ordered Ge₀.₆Si₀.₄ (R3̄m), +4.5% biaxial strain parallel to (0001), zero out-of-plane strain / Tersoff (force field) / minimum optical phonon frequency ω_min at the Γ point (imaginary modes negative) 65.02 cm⁻¹
Au₆ZnCu₂ (P1̄) / PET-MAD-S 1.6 (machine-learned potential) / Debye temperature from elastic wave velocities 174.1 K
Y2SiSe (P4/mmm) / PBEsol / minimum optical phonon frequency ω_min at the Γ point (imaginary modes negative) 98.86 cm⁻¹
ScIn₃ (I4/mmm), using the YIn₃ cell parameters / HSE06 / calculated band gap 0.00 eV